Relaxed structures from a DFT study of interstitial Ca at the 30° Shockley partial in Si (Fd-3m)

They can include metastable forms and reference structures, such as a clean host or a free molecule. Learned potentials proposed many of the starting structures, and made any amorphous part.

The defect in the perfect supercell (CaSi576, charge +1, net moment 1 μB), relaxed in r2SCAN:
577
Lattice="20.0042 -18.8602 0 20.0042 18.8602 0 0 0 15.3993" pbc="T T T"
Si 20.004 -16.494 -0.001
Si 22.227 -15.714 0
Si 22.221 -13.357 0.001
Si 17.778 -12.568 -0.001
Si 24.443 -12.575 0.003
Si 17.776 -10.212 0
Si 24.437 -10.218 0.004
Si 13.332 -9.426 -0.001
Si 19.998 -9.428 0.001
Si 26.659 -9.434 0.007
Si 13.333 -7.07 -0.001
Si 19.995 -7.072 0.002
Si 26.634 -7.076 0.013
Si 15.555 -6.285 0
Si 22.216 -6.286 0.003
Si 28.846 -6.28 0.034
Si 15.555 -3.929 0.001
Si 22.217 -3.93 0.003
Si 28.86 -3.923 0.008
Si 11.112 -3.143 0
Si 17.777 -3.144 0.002
Si 24.437 -3.141 0.004
Si 31.073 -3.12 0.031
Si 11.111 -0.786 0.001
Si 17.778 -0.788 0.003
Si 24.441 -0.785 0.002
Si 31.096 -0.764 0.004
Si 37.792 -0.766 0.003
Si 6.667 -0.001 -0.001
Si 13.334 -0.003 0.002
Si 20 -0.004 0.003
Si 26.661 0.004 0.002
Si 33.313 0.036 0.027
Si 6.663 2.356 0.001
Si 13.334 2.354 0.004
Si 20.003 2.352 0.003
Si 26.665 2.361 0
Si 33.328 2.389 0.006
Si 8.886 3.138 0.003
Si 15.557 3.136 0.004
Si 22.224 3.141 0.002
Si 28.886 3.15 -0.001
Si 35.559 3.154 0
Si 8.88 5.493 0.004
Si 15.559 5.492 0.006
Si 22.227 5.497 0.001
Si 11.105 6.271 0.007
Si 17.785 6.268 0.007
Si 24.448 6.287 -0.001
Si 11.095 8.626 0.013
Si 17.798 8.622 0.011
Si 13.329 9.381 0.018
Si 20.014 9.421 0.001
Si 20.026 11.777 0.002
Si 17.82 15.737 0.004
Si 35.606 -3.873 0.068
Si 13.293 11.722 0.077
Si 15.657 12.496 0.173
Si 18.891 -15.712 1.924
Si 18.887 -13.355 1.924
Si 25.554 -13.361 1.928
Si 14.442 -12.567 1.924
Si 21.11 -12.572 1.926
Si 14.443 -10.211 1.924
Si 21.107 -10.215 1.927
Si 27.771 -10.221 1.931
Si 9.999 -9.425 1.922
Si 16.665 -9.427 1.925
Si 23.328 -9.431 1.929
Si 29.993 -9.438 1.936
Si 10.002 -7.069 1.922
Si 16.664 -7.07 1.925
Si 23.318 -7.074 1.932
Si 29.978 -7.081 1.94
Si 12.223 -6.285 1.923
Si 18.886 -6.286 1.927
Si 25.535 -6.285 1.938
Si 5.558 -3.928 1.922
Si 12.223 -3.928 1.924
Si 18.887 -3.93 1.927
Si 25.541 -3.928 1.932
Si 32.216 -3.925 1.93
Si 7.78 -3.142 1.923
Si 14.444 -3.144 1.926
Si 21.108 -3.145 1.928
Si 27.759 -3.138 1.937
Si 1.114 -0.782 1.923
Si 7.778 -0.785 1.924
Si 14.445 -0.787 1.927
Si 21.11 -0.789 1.927
Si 27.769 -0.781 1.928
Si 34.448 -0.765 1.932
Si 3.336 0.002 1.923
Si 10.001 -0.002 1.926
Si 16.667 -0.004 1.928
Si 23.331 0 1.927
Si 29.989 0.013 1.932
Si 36.673 0.01 1.927
Si 3.332 2.359 1.925
Si 9.998 2.355 1.928
Si 16.669 2.352 1.929
Si 23.334 2.356 1.926
Si 29.996 2.369 1.926
Si 36.671 2.367 1.924
Si 5.554 3.143 1.926
Si 12.222 3.136 1.929
Si 18.892 3.133 1.929
Si 25.555 3.145 1.925
Si 32.216 3.162 1.931
Si 12.221 5.493 1.932
Si 18.897 5.488 1.931
Si 25.559 5.502 1.923
Si 32.221 5.516 1.925
Si 7.772 6.282 1.929
Si 14.448 6.267 1.935
Si 21.117 6.281 1.927
Si 27.779 6.291 1.923
Si 14.447 8.622 1.946
Si 21.122 8.638 1.927
Si 27.782 8.647 1.922
Si 16.68 9.379 1.943
Si 23.343 9.429 1.924
Si 23.348 11.786 1.924
Si 18.941 12.578 1.935
Si 25.567 12.575 1.922
Si 18.908 14.936 1.935
Si 21.13 15.72 1.924
Si 32.194 -6.284 1.962
Si 34.434 -3.122 1.956
Si 16.75 11.728 2.052
Si 20.002 -16.499 3.848
Si 22.224 -15.715 3.849
Si 15.553 -13.353 3.848
Si 17.776 -12.57 3.849
Si 11.109 -10.208 3.848
Si 17.775 -10.213 3.85
Si 13.332 -9.426 3.848
Si 13.332 -7.069 3.849
Si 8.893 -6.283 3.847
Si 15.554 -6.285 3.85
Si 8.891 -3.927 3.847
Si 4.452 -3.14 3.848
Si 11.113 -3.143 3.849
Si 4.447 -0.784 3.848
Si 31.108 -0.78 3.849
Si 37.786 -0.779 3.849
Si 0.001 0.004 3.847
Si 6.668 0.001 3.849
Si 26.665 2.361 3.85
Si 33.333 2.371 3.849
Si 28.886 3.151 3.85
Si 35.557 3.15 3.848
Si 28.89 5.508 3.848
Si 24.449 6.286 3.848
Si 31.11 6.297 3.849
Si 24.453 8.643 3.847
Si 26.673 9.433 3.847
Si 26.678 11.789 3.846
Si 22.236 14.932 3.849
Si 22.221 -13.358 3.85
Si 24.443 -12.574 3.852
Si 24.44 -10.217 3.853
Si 19.997 -9.429 3.851
Si 26.662 -9.431 3.855
Si 19.992 -7.072 3.853
Si 26.653 -7.074 3.857
Si 22.212 -6.286 3.856
Si 28.873 -6.285 3.861
Si 15.554 -3.929 3.851
Si 22.215 -3.93 3.854
Si 28.881 -3.928 3.853
Si 35.568 -3.924 3.859
Si 17.776 -3.145 3.852
Si 24.435 -3.142 3.856
Si 31.103 -3.138 3.854
Si 11.112 -0.786 3.851
Si 17.778 -0.789 3.852
Si 24.44 -0.785 3.853
Si 13.334 -0.003 3.852
Si 20 -0.006 3.852
Si 26.661 0.004 3.853
Si 33.328 0.014 3.853
Si 20.004 2.349 3.852
Si 6.665 2.358 3.851
Si 13.334 2.353 3.854
Si 8.888 3.141 3.852
Si 15.558 3.132 3.856
Si 22.224 3.14 3.851
Si 8.885 5.498 3.853
Si 15.561 5.487 3.859
Si 22.229 5.497 3.85
Si 11.108 6.281 3.855
Si 17.786 6.264 3.859
Si 11.105 8.637 3.857
Si 17.796 8.617 3.868
Si 13.328 9.42 3.859
Si 20.012 9.423 3.852
Si 13.328 11.777 3.864
Si 20.032 11.781 3.862
Si 15.544 12.579 3.88
Si 22.247 12.575 3.852
Si 17.785 15.724 3.85
Si 18.89 -15.713 5.772
Si 18.888 -13.356 5.773
Si 25.555 -13.36 5.776
Si 14.442 -12.568 5.772
Si 21.11 -12.572 5.775
Si 14.442 -10.211 5.773
Si 21.108 -10.215 5.776
Si 27.774 -10.218 5.778
Si 9.999 -9.423 5.772
Si 16.665 -9.428 5.774
Si 23.33 -9.43 5.777
Si 29.996 -9.432 5.779
Si 10.002 -7.068 5.772
Si 16.662 -7.071 5.775
Si 23.324 -7.073 5.778
Si 29.993 -7.075 5.779
Si 12.223 -6.284 5.774
Si 18.883 -6.286 5.777
Si 25.544 -6.285 5.779
Si 32.214 -6.283 5.777
Si 5.564 -3.928 5.771
Si 12.223 -3.928 5.774
Si 18.885 -3.93 5.777
Si 25.549 -3.928 5.778
Si 32.221 -3.926 5.774
Si 7.784 -3.141 5.772
Si 14.444 -3.144 5.776
Si 21.106 -3.145 5.778
Si 27.77 -3.139 5.777
Si 34.441 -3.133 5.771
Si 1.113 -0.783 5.771
Si 7.78 -0.785 5.774
Si 14.445 -0.788 5.777
Si 21.109 -0.789 5.778
Si 27.774 -0.782 5.775
Si 34.447 -0.776 5.771
Si 3.336 0.002 5.772
Si 10.002 -0.001 5.775
Si 16.667 -0.006 5.778
Si 23.33 0 5.777
Si 29.995 0.007 5.773
Si 36.67 0.007 5.771
Si 16.67 2.349 5.779
Si 3.332 2.359 5.774
Si 9.999 2.356 5.777
Si 23.334 2.357 5.776
Si 29.999 2.364 5.772
Si 36.67 2.364 5.771
Si 5.554 3.144 5.775
Si 12.222 3.139 5.778
Si 18.894 3.128 5.778
Si 25.554 3.146 5.774
Si 32.219 3.155 5.771
Si 12.221 5.496 5.779
Si 18.901 5.482 5.778
Si 25.558 5.502 5.773
Si 32.222 5.511 5.771
Si 7.774 6.285 5.777
Si 14.445 6.277 5.779
Si 21.119 6.28 5.776
Si 27.779 6.292 5.772
Si 14.446 8.634 5.779
Si 21.124 8.637 5.774
Si 27.782 8.648 5.772
Si 16.669 9.419 5.777
Si 23.345 9.428 5.773
Si 16.68 11.779 5.774
Si 23.358 11.785 5.771
Si 18.901 12.576 5.772
Si 25.574 12.576 5.771
Si 18.9 14.934 5.771
Si 21.123 15.72 5.77
Si 20.002 -16.498 7.696
Si 22.225 -15.715 7.698
Si 15.554 -13.352 7.696
Si 22.221 -13.358 7.699
Si 17.776 -12.57 7.697
Si 24.444 -12.573 7.7
Si 11.109 -10.208 7.696
Si 17.775 -10.213 7.699
Si 24.44 -10.217 7.701
Si 13.332 -9.426 7.698
Si 19.997 -9.429 7.7
Si 26.662 -9.431 7.701
Si 13.332 -7.069 7.699
Si 19.992 -7.072 7.701
Si 26.655 -7.074 7.701
Si 8.894 -6.283 7.698
Si 15.554 -6.285 7.701
Si 22.212 -6.286 7.7
Si 28.876 -6.283 7.697
Si 8.892 -3.927 7.698
Si 15.554 -3.929 7.701
Si 22.216 -3.93 7.702
Si 28.883 -3.926 7.7
Si 35.569 -3.92 7.685
Si 4.454 -3.14 7.694
Si 11.113 -3.143 7.7
Si 17.776 -3.145 7.703
Si 24.437 -3.141 7.7
Si 31.105 -3.134 7.695
Si 4.447 -0.784 7.696
Si 11.112 -0.786 7.7
Si 17.777 -0.789 7.703
Si 24.441 -0.785 7.701
Si 31.109 -0.777 7.696
Si 37.787 -0.778 7.692
Si 0.002 0.005 7.694
Si 6.669 0.001 7.698
Si 13.334 -0.003 7.702
Si 20 -0.006 7.704
Si 26.662 0.005 7.698
Si 33.328 0.017 7.688
Si 20.004 2.35 7.704
Si 6.666 2.358 7.699
Si 13.333 2.353 7.702
Si 26.665 2.362 7.698
Si 33.333 2.373 7.693
Si 8.888 3.142 7.701
Si 15.557 3.134 7.702
Si 22.224 3.14 7.701
Si 28.886 3.152 7.694
Si 35.557 3.151 7.694
Si 8.885 5.499 7.702
Si 15.56 5.49 7.7
Si 22.229 5.497 7.7
Si 28.89 5.508 7.696
Si 11.108 6.282 7.702
Si 17.785 6.266 7.697
Si 24.449 6.286 7.699
Si 31.11 6.297 7.694
Si 11.106 8.639 7.701
Si 17.796 8.619 7.687
Si 24.453 8.643 7.698
Si 13.329 9.422 7.699
Si 20.012 9.423 7.697
Si 26.674 9.432 7.697
Si 13.331 11.779 7.689
Si 20.033 11.782 7.681
Si 26.679 11.789 7.697
Si 15.547 12.583 7.669
Si 22.248 12.575 7.69
Si 22.239 14.932 7.69
Si 17.786 15.725 7.69
Si 16.752 11.73 9.497
Si 18.891 -15.711 9.62
Si 18.888 -13.354 9.622
Si 25.554 -13.36 9.625
Si 14.442 -12.566 9.62
Si 21.111 -12.571 9.623
Si 14.443 -10.21 9.623
Si 21.107 -10.215 9.625
Si 27.772 -10.22 9.626
Si 10 -9.426 9.622
Si 16.665 -9.427 9.624
Si 23.329 -9.43 9.625
Si 29.995 -9.436 9.623
Si 10.002 -7.069 9.623
Si 16.664 -7.07 9.625
Si 23.32 -7.074 9.624
Si 29.983 -7.079 9.618
Si 12.223 -6.285 9.624
Si 18.885 -6.286 9.626
Si 25.537 -6.284 9.619
Si 32.201 -6.28 9.593
Si 5.56 -3.928 9.621
Si 12.223 -3.928 9.625
Si 18.886 -3.93 9.627
Si 25.544 -3.927 9.624
Si 32.219 -3.92 9.619
Si 7.781 -3.142 9.623
Si 14.444 -3.144 9.626
Si 21.108 -3.145 9.627
Si 27.763 -3.135 9.617
Si 34.436 -3.114 9.587
Si 1.116 -0.782 9.617
Si 7.778 -0.785 9.623
Si 14.444 -0.787 9.627
Si 21.11 -0.789 9.628
Si 27.771 -0.778 9.622
Si 34.448 -0.759 9.609
Si 3.338 0.003 9.621
Si 10.001 -0.001 9.625
Si 16.667 -0.003 9.628
Si 23.331 0 9.626
Si 29.991 0.017 9.613
Si 36.675 0.012 9.614
Si 3.332 2.36 9.622
Si 9.999 2.355 9.626
Si 16.668 2.353 9.628
Si 23.334 2.357 9.626
Si 29.996 2.372 9.618
Si 36.672 2.369 9.618
Si 5.555 3.143 9.624
Si 12.222 3.138 9.627
Si 18.892 3.135 9.627
Si 25.555 3.145 9.624
Si 32.216 3.164 9.611
Si 12.22 5.495 9.626
Si 18.897 5.491 9.625
Si 25.559 5.502 9.624
Si 32.222 5.517 9.618
Si 7.773 6.283 9.626
Si 14.447 6.27 9.626
Si 21.117 6.281 9.625
Si 27.78 6.291 9.622
Si 14.447 8.626 9.614
Si 21.123 8.638 9.621
Si 27.783 8.647 9.622
Si 16.68 9.381 9.614
Si 23.343 9.429 9.622
Si 23.35 11.786 9.617
Si 18.942 12.579 9.606
Si 25.569 12.576 9.62
Si 18.913 14.937 9.603
Si 21.133 15.721 9.614
Si 15.663 12.506 11.376
Si 20.005 -16.493 11.545
Si 22.227 -15.713 11.547
Si 22.221 -13.356 11.549
Si 15.554 -13.349 11.546
Si 17.778 -12.568 11.547
Si 24.444 -12.574 11.55
Si 11.11 -10.21 11.547
Si 17.776 -10.211 11.549
Si 13.332 -9.426 11.548
Si 26.66 -9.433 11.55
Si 13.333 -7.07 11.549
Si 26.636 -7.075 11.544
Si 8.891 -6.284 11.547
Si 28.849 -6.277 11.523
Si 8.89 -3.927 11.548
Si 28.865 -3.92 11.546
Si 35.609 -3.868 11.471
Si 4.45 -3.142 11.545
Si 11.112 -3.143 11.549
Si 31.078 -3.113 11.518
Si 4.445 -0.785 11.546
Si 31.098 -0.759 11.541
Si 37.794 -0.765 11.536
Si 0.01 0.01 11.543
Si 6.667 0 11.548
Si 26.662 0.005 11.548
Si 33.315 0.041 11.515
Si 6.663 2.356 11.549
Si 26.666 2.362 11.549
Si 33.329 2.392 11.536
Si 28.886 3.151 11.546
Si 35.56 3.155 11.543
Si 22.227 5.498 11.55
Si 28.89 5.507 11.547
Si 24.448 6.287 11.548
Si 31.111 6.294 11.546
Si 11.095 8.628 11.546
Si 17.797 8.625 11.546
Si 24.452 8.643 11.547
Si 13.328 9.385 11.545
Si 20.015 9.422 11.548
Si 26.672 9.432 11.547
Si 13.295 11.726 11.481
Si 20.029 11.778 11.538
Si 26.675 11.789 11.546
Si 22.244 12.575 11.541
Si 22.234 14.931 11.543
Si 17.824 15.738 11.532
Si 24.438 -10.217 11.551
Si 19.998 -9.428 11.55
Si 19.995 -7.071 11.551
Si 15.554 -6.285 11.55
Si 22.216 -6.286 11.552
Si 15.554 -3.929 11.551
Si 22.217 -3.93 11.552
Si 17.776 -3.144 11.552
Si 24.438 -3.141 11.55
Si 11.111 -0.786 11.55
Si 17.778 -0.788 11.552
Si 24.441 -0.784 11.551
Si 13.334 -0.002 11.552
Si 20 -0.003 11.552
Si 13.333 2.355 11.552
Si 20.003 2.353 11.552
Si 8.886 3.138 11.551
Si 15.557 3.137 11.554
Si 22.224 3.141 11.551
Si 8.881 5.494 11.551
Si 15.559 5.494 11.553
Si 11.105 6.272 11.553
Si 17.785 6.27 11.551
Si 18.9 -15.701 13.472
Si 25.548 -13.367 13.476
Si 18.892 -13.347 13.473
Si 14.443 -12.568 13.472
Si 21.115 -12.568 13.474
Si 14.443 -10.211 13.473
Si 21.11 -10.212 13.475
Si 27.755 -10.236 13.478
Si 9.999 -9.425 13.472
Si 16.666 -9.427 13.474
Si 23.332 -9.429 13.477
Si 10.001 -7.069 13.472
Si 16.664 -7.071 13.475
Si 23.325 -7.072 13.477
Si 29.841 -7.127 13.478
Si 32.015 -6.35 13.483
Si 12.223 -6.285 13.474
Si 18.886 -6.286 13.476
Si 25.544 -6.283 13.478
Si 5.559 -3.928 13.471
Si 12.222 -3.928 13.474
Si 18.887 -3.93 13.476
Si 25.544 -3.927 13.477
Si 32.125 -3.859 13.475
Si 7.78 -3.142 13.472
Si 14.444 -3.143 13.475
Si 21.108 -3.144 13.477
Si 27.764 -3.135 13.476
Si 34.438 -2.924 13.465
Si 1.112 -0.783 13.47
Si 7.778 -0.785 13.473
Si 14.445 -0.787 13.476
Si 21.11 -0.788 13.477
Si 27.769 -0.778 13.475
Si 34.445 -0.615 13.47
Si 3.335 0 13.471
Si 10.001 -0.001 13.475
Si 16.667 -0.003 13.477
Si 23.331 0 13.476
Si 29.989 0.013 13.473
Si 36.707 0.035 13.468
Si 3.329 2.357 13.473
Si 9.999 2.356 13.476
Si 16.669 2.353 13.478
Si 23.334 2.357 13.476
Si 29.996 2.369 13.472
Si 36.681 2.388 13.47
Si 5.551 3.138 13.475
Si 12.222 3.138 13.478
Si 18.892 3.136 13.478
Si 25.555 3.145 13.474
Si 32.218 3.156 13.471
Si 12.221 5.495 13.479
Si 18.896 5.492 13.478
Si 25.558 5.502 13.473
Si 32.223 5.512 13.472
Si 7.766 6.271 13.477
Si 14.446 6.274 13.481
Si 21.117 6.281 13.475
Si 27.779 6.291 13.472
Si 14.446 8.633 13.48
Si 21.122 8.638 13.474
Si 27.782 8.647 13.472
Si 9.978 9.385 13.48
Si 16.682 9.385 13.48
Si 23.343 9.429 13.472
Si 16.75 11.73 13.474
Si 23.346 11.786 13.47
Si 18.938 12.575 13.468
Si 25.566 12.575 13.471
Ca 14.436 13.365 13.474
Si 18.901 14.934 13.468
Si 21.125 15.719 13.468
Si 15.554 -13.35 15.398
Si 11.11 -10.21 15.397
Si 8.891 -6.284 15.397
Si 8.89 -3.927 15.397
Si 4.449 -3.142 15.396
Si 4.445 -0.785 15.397
Si 0.008 0.009 15.396
Si 28.89 5.507 15.397
Si 31.111 6.294 15.397
Si 24.451 8.644 15.397
Si 26.672 9.432 15.397
Si 26.675 11.789 15.396
Si 22.242 12.574 15.397
Si 22.232 14.931 15.395
